Relaxed structures from a DFT study of a Si vacancy near the interface of SiO2 on Si(111)

They can include metastable forms and reference structures, such as a clean host or a free molecule. Learned potentials proposed many of the starting structures, and made any amorphous part.

A periodic cell (H6O85Si181, charge +1, net moment 1 μB), relaxed in r2SCAN:
272
Lattice="11.5491 0 0 0 13.3358 0 -0.2515 0.7446 30.4363" pbc="T T T"
Si 0.158 0.447 0.247
Si 9.56 3.614 0.536
Si 9.35 10.508 0.638
Si 7.746 13.224 0.617
Si 2.001 3.533 0.722
Si 3.759 6.882 0.704
Si 11.51 7.019 0.725
Si 1.801 10.271 0.657
Si 5.512 10.311 0.67
Si 3.837 0.427 0.759
Si 5.786 3.469 0.813
Si 7.598 6.84 0.813
O 8.928 12.094 1.032
Si 11.506 2.503 1.329
Si 7.505 9.169 1.311
Si 1.87 12.535 1.3
Si 7.787 2.264 1.38
Si 5.679 5.733 1.544
Si 1.849 5.798 1.481
Si 9.593 5.811 1.457
Si 3.686 9.11 1.478
Si 11.342 9.332 1.451
Si 5.689 12.486 1.486
Si 3.846 2.526 1.751
Si 11.504 2.476 3.73
Si 7.593 9.123 3.712
Si 1.847 12.523 3.705
Si 7.647 2.444 3.758
Si 1.866 5.773 3.834
Si 9.579 5.793 3.808
Si 3.75 9.136 3.822
Si 11.446 9.133 3.795
Si 5.668 12.502 3.833
Si 5.682 5.797 3.875
Si 3.802 2.49 4.033
Si 9.54 12.465 4.214
Si 1.833 1.357 4.627
Si 9.576 1.411 4.6
Si 7.639 4.679 4.57
Si 11.482 4.674 4.604
Si 1.825 8.013 4.586
Si 5.686 8.037 4.6
Si 9.515 8.03 4.574
Si -0.02 11.348 4.581
Si 7.558 11.317 4.586
Si 3.733 11.373 4.579
Si 5.746 1.358 4.668
Si 3.773 4.719 4.716
Si 7.633 4.691 6.935
Si 1.837 8.017 6.943
Si 9.533 8.023 6.947
Si 1.836 1.352 6.99
Si 5.723 1.355 7.009
Si 9.562 1.353 6.995
Si 3.775 4.707 7.04
Si 11.483 4.682 6.96
Si 5.698 8.034 6.96
Si 3.753 11.374 6.951
Si 7.628 11.352 6.98
Si 11.466 11.373 6.979
Si 9.549 3.594 7.744
Si 11.465 6.912 7.738
Si 1.84 10.232 7.739
Si 5.677 10.254 7.746
Si 7.635 0.234 7.769
Si 11.469 0.242 7.792
Si 3.774 0.25 7.773
Si 1.843 3.578 7.776
Si 5.72 3.588 7.76
Si 3.767 6.936 7.767
Si 7.613 6.912 7.754
Si 9.549 10.238 7.757
Si 3.776 0.251 10.143
Si 1.849 3.58 10.125
Si 5.729 3.584 10.105
Si 9.551 3.584 10.099
Si -0.065 6.914 10.104
Si 3.776 6.921 10.116
Si 7.619 6.916 10.125
Si 1.825 10.232 10.101
Si 9.554 10.25 10.131
Si 5.701 10.259 10.114
Si 7.632 13.565 10.126
Si 11.455 13.569 10.154
Si -0.09 2.472 10.89
Si 3.796 2.5 10.885
Si 7.643 2.454 10.889
Si 1.859 5.803 10.912
Si 5.688 5.795 10.912
Si 9.559 5.813 10.882
Si -0.09 9.12 10.94
Si 3.763 9.143 10.877
Si 7.625 9.146 10.909
Si 1.84 12.444 10.887
Si 5.702 12.469 10.931
Si 9.527 12.461 10.962
Si 7.661 2.447 13.239
Si -0.084 2.471 13.235
Si 3.813 2.526 13.234
Si 9.581 5.814 13.234
Si 3.762 9.143 13.224
Si 1.83 12.427 13.234
Si 1.877 5.802 13.279
Si 5.686 5.781 13.275
Si -0.101 9.113 13.322
Si 7.635 9.151 13.278
Si 5.704 12.469 13.302
Si 9.502 12.469 13.341
Si 1.883 1.354 13.844
Si 7.662 4.681 13.944
Si 5.711 1.388 14.019
Si -0.055 4.687 14.033
Si 5.693 8.027 13.96
Si 3.765 11.345 14.039
Si 9.569 1.371 14.123
Si 1.865 8.022 14.063
Si 9.506 7.995 14.134
Si 11.428 11.351 14.069
Si 3.767 4.71 14.19
Si 7.586 11.336 14.194
Si 1.922 1.328 16.127
Si 7.696 4.643 16.261
Si 5.688 8.023 16.281
Si 5.707 1.399 16.363
Si -0.016 4.697 16.384
Si 1.88 8.03 16.423
Si 3.735 11.332 16.39
Si 11.37 11.343 16.427
Si 9.599 1.392 16.519
Si 9.471 7.927 16.534
Si 3.772 4.714 16.643
Si 7.544 11.312 16.621
Si 3.791 13.576 17.042
Si 1.761 10.269 17.122
Si 0.06 13.601 17.068
Si 1.816 3.428 17.164
Si 5.803 3.623 17.168
Si 7.443 6.769 17.179
Si -0.041 6.915 17.175
Si 7.596 13.628 17.17
Si 9.62 3.664 17.253
Si 3.845 7.032 17.325
Si 5.55 10.137 17.292
Si 9.49 10.144 17.316
H 3.736 13.63 18.523
O 0.539 13.759 18.647
O 1.542 2.957 18.739
O 6.914 6.441 18.733
O 7.389 0.518 18.791
O 6.15 3.846 18.775
O 1.64 10.33 18.755
O 9.75 3.897 18.89
O 4.125 7.42 18.93
O 5.232 9.83 18.904
O 9.566 9.931 18.963
Si 0.151 6.834 19.508
Si 1.172 1.605 19.561
Si 6.57 5.139 19.673
H 1.187 5.853 19.905
Si 4.524 8.708 19.873
O 10.228 6.29 20.028
O 7.94 11.637 20.046
O 0.574 8.304 20.107
Si 7.993 13.245 20.145
Si 9.538 4.821 20.222
Si 1.598 9.572 20.177
O 2.476 1.039 20.327
O 9.511 13.741 20.331
Si 8.894 10.373 20.369
O 7.943 4.866 20.483
O 3.127 9.184 20.538
O 0.062 1.917 20.685
O 5.318 5.331 20.696
O 7.991 9.222 21.048
O 5.529 8.46 21.142
O 1.092 10.643 21.27
Si 10.591 0.897 21.419
O 10.025 10.765 21.434
O 7.16 13.746 21.398
O 10.206 4.2 21.539
O 4.719 1.341 21.563
Si 3.125 1.444 21.741
Si 6.715 9.137 22.044
Si -0.145 11.323 22.04
O -0.16 12.937 21.957
O 2.732 2.973 22.124
Si 5.202 5.496 22.305
Si 6.004 0.851 22.392
O 9.93 1.795 22.603
O 1.446 6.999 22.551
O 6.294 10.603 22.592
O 6.668 6.064 22.674
O 3.964 6.451 22.767
Si 10.446 3.323 22.864
H 0.663 7.413 22.919
O 2.574 13.813 22.936
O 5.11 4.111 23.142
O 6.599 1.996 23.345
O 0.435 3.248 23.263
O 5.558 12.964 23.32
O 7.126 8.386 23.443
Si 1.999 3.398 23.512
Si 2.55 6.409 23.581
O -0.057 10.909 23.589
Si 6.026 11.54 23.875
O 2.328 4.875 23.99
Si 7.057 6.871 24.004
O 9.763 4.035 24.128
Si 6.031 3.254 24.154
Si 2.308 0.787 24.519
O 2.465 2.385 24.689
O 8.447 6.314 24.655
O 7.288 4.024 24.786
O 4.809 11.027 24.804
O 7.329 11.717 24.839
O 2.271 10.991 24.907
O 5.818 6.594 25.036
O 2.379 7.178 25.01
Si 0.699 10.651 24.978
O 0.803 13.754 24.962
Si 8.693 4.746 25.069
H 9.91 13.332 25.198
O 0.605 9.082 25.303
O 5.132 2.812 25.42
O 3.386 13.294 25.399
Si 3.551 11.69 25.575
Si 11.178 13.142 25.9
Si 1.484 7.981 26.087
O 0.016 11.574 26.115
Si 7.517 11.974 26.425
O 9.158 4.597 26.62
Si 5.777 6.287 26.626
O 7.481 13.549 26.79
O 8.923 11.315 26.892
Si 5.197 3.279 26.962
O 5.919 4.733 27.046
O 0.345 7.201 26.966
O 7.051 7.128 27.119
O 2.504 8.611 27.181
O 3.737 11.411 27.164
O 4.391 6.788 27.257
O 6.35 11.259 27.259
O 11.076 13.833 27.37
O 3.729 3.4 27.595
O 5.988 2.164 27.821
O 8.56 2.342 27.825
Si 9.45 3.674 27.918
O 10.624 9.45 27.856
Si 7.345 1.315 27.96
O 1.661 1.853 27.958
O 10.971 3.118 27.978
Si 3.781 8.067 28.011
Si 5 10.826 27.991
O 9.474 7.104 28.08
Si 10.908 7.852 28.078
O 4.909 9.217 28.068
Si 9.29 10.337 28.12
Si 0.096 1.671 28.324
Si 7.973 7.672 28.29
O 8.07 9.286 28.336
Si 2.794 2.727 28.705
O 9.164 4.446 29.321
O 7.404 13.945 29.421
O 3.373 7.633 29.504
O 0.008 7.668 29.544
O 9.399 11.241 29.463
O 5.03 11.379 29.504
O 3.626 1.661 29.617
O 2.103 3.926 29.575
O 7.264 7.204 29.649
H 1.555 10.931 29.603
H 5.351 4.252 29.773

A periodic cell (H6O85Si181, charge +1, net moment 1 μB), relaxed in r2SCAN:
272
Lattice="11.5491 0 0 0 13.3358 0 -0.2515 0.7446 30.4363" pbc="T T T"
Si 11.162 0.356 0.356
Si 7.947 0.262 0.518
Si 9.561 3.691 0.515
Si 9.502 9.725 0.593
Si 1.858 10.317 0.648
Si 1.994 3.434 0.676
Si 0.068 6.883 0.687
Si 3.775 6.965 0.717
Si 5.565 10.39 0.704
O 9.568 13.153 0.661
Si 3.844 0.381 0.771
Si 5.712 3.567 0.756
Si 7.67 6.913 0.811
Si 11.452 2.502 1.323
Si 1.697 12.574 1.306
Si 7.72 2.487 1.362
Si 1.938 5.706 1.466
Si 5.699 5.815 1.499
Si 9.637 5.846 1.456
Si 0.019 9.126 1.478
Si 3.733 9.183 1.537
Si 7.462 9.188 1.505
Si 5.887 12.559 1.483
Si 3.85 2.502 1.735
Si 11.48 2.484 3.729
Si 1.821 12.514 3.709
Si 7.662 2.473 3.754
Si 1.885 5.771 3.828
Si 9.597 5.805 3.815
Si 11.474 9.142 3.834
Si 5.718 12.507 3.833
Si 5.706 5.823 3.852
Si 3.767 9.17 3.873
Si 7.608 9.162 3.862
Si 9.546 12.458 3.938
Si 3.805 2.491 4.021
Si 1.825 1.364 4.608
Si 9.571 1.373 4.574
Si 7.652 4.698 4.573
Si 11.498 4.679 4.604
Si 1.851 8.01 4.601
Si 5.689 8.043 4.643
Si 9.546 8.029 4.605
Si 3.75 11.418 4.574
Si 7.61 11.376 4.648
Si 11.498 11.374 4.593
Si 5.76 1.373 4.655
Si 3.8 4.725 4.698
Si 7.652 4.71 6.941
Si 1.841 1.362 6.977
Si 5.743 1.37 7.002
Si 9.569 1.373 6.953
Si -0.052 4.697 6.964
Si 3.798 4.719 7.03
Si 1.859 8.029 6.96
Si 5.71 8.047 6.996
Si 9.56 8.038 6.976
Si 3.771 11.398 6.953
Si 7.637 11.369 7.003
Si 11.489 11.372 6.963
Si 9.565 3.598 7.74
Si 1.857 10.254 7.742
Si 3.787 0.274 7.767
Si 7.656 0.255 7.772
Si 11.47 0.25 7.771
Si 1.862 3.588 7.763
Si 5.739 3.601 7.756
Si -0.06 6.923 7.754
Si 3.782 6.94 7.782
Si 7.633 6.926 7.767
Si 5.692 10.276 7.762
Si 9.569 10.261 7.767
Si -0.08 0.248 10.135
Si 3.792 0.269 10.14
Si 7.65 0.25 10.125
Si 1.868 3.594 10.117
Si 5.748 3.599 10.104
Si 9.569 3.603 10.095
Si -0.044 6.93 10.118
Si 3.792 6.933 10.129
Si 7.639 6.931 10.137
Si 1.85 10.246 10.102
Si 5.71 10.273 10.125
Si 9.574 10.265 10.136
Si -0.071 2.485 10.881
Si 3.814 2.517 10.884
Si 7.663 2.471 10.89
Si 1.877 5.812 10.919
Si 5.706 5.808 10.915
Si 9.58 5.826 10.889
Si -0.068 9.139 10.944
Si 3.78 9.157 10.89
Si 7.643 9.165 10.912
Si 1.854 12.462 10.882
Si 5.72 12.488 10.93
Si 9.545 12.479 10.96
Si -0.062 2.487 13.228
Si 3.831 2.544 13.234
Si 7.681 2.465 13.24
Si 9.603 5.829 13.241
Si 3.781 9.157 13.232
Si 1.847 12.444 13.232
Si 1.897 5.816 13.285
Si 5.704 5.798 13.278
Si -0.078 9.131 13.326
Si 7.654 9.167 13.279
Si 5.723 12.488 13.302
Si 9.522 12.486 13.338
Si 1.902 1.37 13.846
Si 7.679 4.698 13.941
Si 5.73 1.407 14.02
Si -0.032 4.7 14.037
Si 5.712 8.044 13.964
Si 3.783 11.363 14.038
Si 9.593 1.387 14.118
Si 1.886 8.037 14.067
Si 9.528 8.013 14.133
Si -0.103 11.37 14.073
Si 3.787 4.726 14.196
Si 7.606 11.353 14.191
Si 1.944 1.345 16.131
Si 7.71 4.665 16.255
Si 5.711 8.042 16.285
Si 5.73 1.42 16.364
Si 0.011 4.71 16.389
Si 1.905 8.045 16.425
Si 3.756 11.352 16.39
Si 11.387 11.36 16.434
Si 9.627 1.409 16.513
Si 9.497 7.945 16.532
Si 7.566 11.327 16.619
Si 3.793 4.732 16.651
Si 3.814 13.595 17.046
Si 1.781 10.286 17.117
Si 0.087 13.617 17.077
Si 1.841 3.44 17.177
Si 5.825 3.645 17.176
Si 9.634 3.684 17.234
Si 7.471 6.792 17.175
Si -0.016 6.932 17.175
Si 7.624 13.645 17.155
Si 3.87 7.051 17.332
Si 5.57 10.158 17.293
Si 9.507 10.156 17.326
H 3.755 13.652 18.527
O 6.949 6.469 18.734
O 0.566 13.77 18.66
O 7.424 0.537 18.776
O 1.583 2.96 18.755
O 6.173 3.878 18.786
O 1.659 10.347 18.75
O 9.742 3.93 18.87
O 4.154 7.442 18.939
O 5.255 9.855 18.908
O 9.566 9.924 18.975
Si 0.171 6.857 19.506
Si 1.206 1.611 19.577
Si 6.6 5.173 19.675
H 1.202 5.872 19.912
Si 4.544 8.736 19.877
O 10.244 6.32 20.022
O 7.969 11.657 20.044
O 0.596 8.323 20.116
Si 8.004 13.264 20.137
Si 9.553 4.85 20.202
Si 1.617 9.592 20.171
O 2.499 1.043 20.366
Si 8.909 10.386 20.38
O 9.513 13.774 20.359
O 7.964 4.905 20.501
O 3.144 9.207 20.539
O 0.094 1.925 20.701
O 5.359 5.38 20.708
O 7.996 9.263 21.096
O 5.537 8.507 21.162
O 1.118 10.671 21.26
Si 10.613 0.915 21.431
O 10.05 10.774 21.438
O 7.115 13.745 21.358
O 10.242 4.197 21.488
O 4.699 1.38 21.676
Si 3.099 1.449 21.803
Si -0.12 11.335 22.039
O -0.149 12.949 21.971
Si 6.707 9.195 22.073
O 2.659 2.968 22.177
Si 5.217 5.53 22.311
Si 6.047 0.913 22.412
O 9.97 1.813 22.622
O 1.426 6.952 22.587
O 6.284 10.673 22.607
Si 10.411 3.368 22.848
O 6.654 6.109 22.756
O 3.969 6.477 22.754
H 0.655 7.381 22.964
O 2.528 13.81 22.985
O 5.108 4.143 23.139
O 6.725 2.112 23.25
O 0.371 3.411 23.351
O 5.668 13.069 23.426
O 7.083 8.451 23.487
Si 1.948 3.43 23.563
Si 2.575 6.406 23.59
O -0.011 10.911 23.585
Si 6.058 11.597 23.91
O 9.576 4.071 24.016
O 2.398 4.877 24.042
Si 6.035 3.265 24.128
Si 7.016 6.946 24.073
Si 2.235 0.79 24.561
O 2.346 2.388 24.735
O 8.403 6.372 24.72
O 4.827 11.11 24.832
O 7.182 4.082 24.919
O 7.37 11.686 24.875
O 2.47 7.2 25.008
Si 0.727 10.624 24.976
O 2.295 10.983 24.957
O 0.742 13.734 25.027
Si 8.631 4.785 25.073
H 9.871 13.21 25.128
O 5.811 6.719 25.157
O 5.063 2.618 25.25
O 0.636 9.045 25.264
O 3.331 13.328 25.447
Si 3.555 11.732 25.61
Si 11.101 13.062 25.902
Si 1.538 7.976 26.067
O 0.006 11.512 26.118
Si 7.559 12.017 26.443
O 9.251 4.621 26.565
Si 5.657 6.143 26.668
Si 4.917 3.054 26.798
O 7.535 13.6 26.753
O 5.436 4.575 26.894
O 0.432 7.125 26.927
O 8.973 11.38 26.937
O 2.519 8.66 27.164
O 3.776 11.471 27.199
O 6.408 11.341 27.331
O 3.421 2.989 27.386
O 7.061 6.502 27.37
O 4.381 6.813 27.362
O 10.877 13.726 27.374
O 8.061 9.024 27.546
O 5.793 2.039 27.696
O 10.647 9.324 27.714
O 8.326 2.532 27.755
Si 7.239 1.376 27.887
Si 9.403 3.708 27.89
Si 9.235 10.1 27.865
O 10.851 2.987 27.988
Si 10.965 7.748 28.025
Si 3.792 8.145 28.018
O 4.958 9.257 28.004
Si 5.042 10.868 28.004
O 9.543 6.978 28.079
Si 8.015 7.512 28.136
O 1.431 1.557 28.334
Si -0.178 1.504 28.439
Si 2.664 2.52 28.719
O 9.175 4.496 29.297
O 7.341 0.742 29.376
O 9.156 10.61 29.428
O 2.105 3.831 29.527
O 0.064 7.632 29.497
O 3.354 7.81 29.526
O 5.054 11.36 29.537
O 3.648 1.59 29.622
O 7.423 7.636 29.62
H 1.616 10.924 29.598
H 5.297 4.315 29.711

A periodic cell (H6O85Si181), relaxed in r2SCAN:
272
Lattice="11.5491 0 0 0 13.3358 0 -0.2515 0.7446 30.4363" pbc="T T T"
Si 0.223 0.368 0.309
Si 9.344 3.414 0.515
Si 1.871 3.603 0.7
Si 3.763 7.013 0.728
Si 1.766 10.276 0.725
Si 5.664 10.619 0.665
Si 3.784 0.523 0.753
Si 11.436 7.016 0.784
Si 5.598 3.609 0.9
Si 7.568 6.961 0.865
Si 11.38 2.471 1.326
Si 7.362 2.154 1.434
Si 9.483 5.721 1.417
Si 9.328 10.748 1.442
Si 1.909 12.511 1.427
Si 1.825 5.868 1.494
Si 3.775 9.286 1.466
Si 7.486 9.276 1.524
Si 11.3 9.303 1.54
Si 5.858 12.937 1.464
Si 5.638 5.855 1.61
Si 3.672 2.6 1.78
Si 9.449 12.161 3.588
Si 11.379 2.397 3.717
Si 7.55 2.369 3.778
Si 1.801 5.726 3.843
Si 9.494 5.744 3.787
Si 3.71 9.125 3.824
Si 1.777 12.451 3.792
Si 5.644 12.5 3.802
Si 5.613 5.763 3.931
Si 7.459 9.083 3.874
Si 11.415 9.082 3.871
Si 3.706 2.435 4.06
Si 9.472 1.156 4.413
Si 1.73 1.31 4.637
Si 7.574 4.617 4.578
Si 11.395 4.61 4.582
Si 1.793 7.961 4.6
Si 9.445 7.981 4.586
Si 7.518 11.301 4.628
Si 11.402 11.304 4.598
Si 3.708 11.355 4.595
Si 5.655 1.317 4.718
Si 3.698 4.664 4.729
Si 5.58 7.979 4.692
Si 9.485 1.239 6.843
Si 7.575 4.63 6.939
Si 11.409 4.626 6.942
Si 1.749 1.298 6.998
Si 5.648 1.305 7.045
Si 1.788 7.97 6.957
Si 5.618 7.984 7.03
Si 9.471 7.968 6.957
Si 3.713 11.325 6.967
Si 7.555 11.31 6.981
Si 11.402 11.316 6.956
Si 3.707 4.658 7.055
Si 9.486 3.479 7.68
Si 11.405 6.856 7.733
Si 1.774 10.192 7.73
Si 3.696 0.202 7.783
Si 1.769 3.526 7.773
Si 5.655 3.541 7.768
Si 3.695 6.877 7.807
Si 7.553 6.853 7.762
Si 5.629 10.212 7.781
Si 9.484 10.194 7.753
Si 7.579 13.52 7.767
Si 11.375 13.517 7.771
Si 1.783 3.527 10.124
Si 5.673 3.535 10.109
Si 9.492 3.512 10.052
Si 3.711 6.863 10.145
Si 7.561 6.862 10.128
Si 11.422 6.859 10.101
Si 1.77 10.175 10.093
Si 5.641 10.206 10.137
Si 9.494 10.197 10.124
Si 3.709 13.533 10.146
Si 7.578 13.519 10.121
Si 11.382 13.515 10.133
Si 3.737 2.448 10.878
Si 7.59 2.403 10.888
Si 11.393 2.412 10.879
Si 1.791 5.746 10.92
Si 5.633 5.741 10.919
Si 9.497 5.744 10.863
Si 3.703 9.091 10.889
Si 7.573 9.092 10.916
Si 11.398 9.067 10.936
Si 1.77 12.39 10.875
Si 5.646 12.424 10.93
Si 9.465 12.407 10.963
Si 7.613 2.4 13.241
Si 11.407 2.417 13.223
Si 3.763 2.473 13.225
Si 9.517 5.763 13.223
Si 3.707 9.084 13.229
Si 1.775 12.373 13.22
Si 1.814 5.748 13.28
Si 5.638 5.727 13.278
Si 7.585 9.097 13.283
Si 11.391 9.059 13.322
Si 5.649 12.423 13.298
Si 9.45 12.415 13.34
Si 1.831 1.302 13.826
Si 5.664 1.34 14.022
Si 7.609 4.628 13.964
Si 11.426 4.635 14.013
Si 5.643 7.972 13.961
Si 3.711 11.289 14.027
Si 9.518 1.316 14.125
Si 1.807 7.968 14.063
Si 11.38 11.3 14.067
Si 3.713 4.658 14.172
Si 9.451 7.942 14.152
Si 7.53 11.288 14.188
Si 1.885 1.282 16.107
Si 7.647 4.589 16.288
Si 5.646 7.959 16.28
Si 5.669 1.348 16.368
Si -0.086 4.65 16.355
Si 1.824 7.972 16.421
Si 3.69 11.269 16.376
Si 11.339 11.299 16.424
Si 9.56 1.334 16.522
Si 3.726 4.662 16.611
Si 9.414 7.889 16.571
Si 7.488 11.266 16.611
Si 3.752 13.512 17.019
Si 1.76 3.402 17.107
Si 1.721 10.209 17.127
Si 0.034 13.558 17.062
Si 5.745 3.571 17.181
Si 7.387 6.711 17.222
Si -0.095 6.855 17.177
Si 7.557 13.576 17.184
Si 9.575 3.601 17.261
Si 3.794 6.967 17.3
Si 5.505 10.072 17.285
Si 9.446 10.134 17.311
H 3.705 13.537 18.497
O 0.551 13.735 18.631
O 1.45 2.982 18.687
O 7.37 0.462 18.811
O 6.052 3.796 18.799
O 6.842 6.374 18.774
O 1.624 10.256 18.763
O 9.716 3.822 18.902
O 4.082 7.321 18.912
O 5.197 9.743 18.896
O 9.533 10.043 18.967
Si 1.184 1.61 19.506
Si 0.101 6.754 19.507
Si 6.501 5.066 19.713
H 1.128 5.774 19.935
Si 4.502 8.602 19.852
O 10.175 6.219 20.035
O 0.538 8.226 20.091
O 2.571 1.135 20.182
Si 9.491 4.746 20.23
Si 1.584 9.476 20.174
O 7.903 11.678 20.237
Si 8.02 13.287 20.183
O 9.569 13.717 20.262
Si 8.867 10.387 20.398
O 7.895 4.778 20.486
O 3.113 9.082 20.531
O 0.124 1.871 20.686
O 5.276 5.228 20.783
O 7.968 9.173 20.959
O 5.533 8.31 21.093
O 1.085 10.534 21.282
O 7.305 0.644 21.431
Si 10.64 0.839 21.379
O 4.847 1.496 21.411
O 10.015 10.681 21.482
Si 3.247 1.565 21.573
O 10.162 4.134 21.555
O -0.124 12.861 21.885
O 2.784 3.075 21.975
Si 6.717 9.017 21.973
Si -0.138 11.253 22.035
Si 6.013 0.88 22.337
Si 5.189 5.422 22.395
O 6.227 10.449 22.522
O 9.963 1.709 22.578
O 1.554 7.21 22.575
O 6.675 5.954 22.713
O 2.778 13.875 22.745
Si 10.479 3.236 22.85
O 4.002 6.433 22.881
H 0.759 7.611 22.932
O 5.52 12.837 22.98
O 0.485 3.129 23.168
O 5.063 4.065 23.288
Si 2.035 3.423 23.381
O 7.214 8.291 23.354
O 6.394 1.849 23.557
Si 2.543 6.46 23.618
O -0.026 10.902 23.597
Si 6.005 11.5 23.712
O 2.186 4.921 23.877
Si 7.143 6.807 23.986
O 9.868 3.923 24.169
Si 2.47 0.821 24.316
Si 6.005 3.213 24.297
O 2.617 2.419 24.516
O 8.551 6.24 24.584
O 7.329 11.746 24.632
O 0.944 13.73 24.598
O 7.368 3.949 24.699
O 4.842 11.054 24.733
O 2.327 11.048 24.893
Si 8.754 4.678 25.035
Si 0.756 10.729 24.985
H 10.033 13.475 25.04
O 5.972 6.594 25.099
O 2.32 7.14 25.087
O 3.495 13.344 25.267
O 0.668 9.178 25.372
Si 3.621 11.747 25.531
O 5.261 2.937 25.702
Si -0.202 13.308 25.655
O 0.099 11.754 26.057
Si 1.508 8.044 26.156
Si 7.539 12.021 26.214
O 7.503 13.622 26.502
O 9.125 4.589 26.608
Si 5.987 6.421 26.711
O 8.948 11.367 26.688
O -0.092 0.884 26.977
O 0.329 7.387 27.071
O 7.135 7.476 27.122
O 6.396 11.336 27.112
O 3.819 11.517 27.128
Si 5.574 3.421 27.213
O 6.3 4.89 27.173
O 2.611 8.633 27.181
O 4.561 6.852 27.319
O 2.025 2.466 27.462
O 8.944 2.152 27.673
Si 7.661 1.198 27.835
O 11.147 3.413 27.805
Si 0.512 2.079 27.858
Si 9.549 3.642 27.85
O 6.415 2.241 27.979
O 4.206 3.673 27.993
Si 3.888 8.129 28.037
O 10.676 9.713 27.974
Si 5.095 10.936 27.959
O 4.964 9.332 28.086
Si 9.354 10.688 28.123
O 9.466 7.379 28.193
Si 10.917 8.094 28.176
Si 7.984 8.008 28.368
O 8.15 9.622 28.499
Si 2.96 2.96 28.7
O 7.907 13.489 29.084
O 9.091 4.251 29.288
O 0.71 1.583 29.377
O 3.445 7.705 29.521
O 5.217 11.515 29.462
O 3.505 1.7 29.585
O 2.14 4.072 29.579
O 0.027 7.832 29.619
O 7.189 7.501 29.667
H 1.495 10.973 29.667
Si 9.104 12.535 29.756
H 5.23 4.433 29.865
O 10.29 13.588 30.114
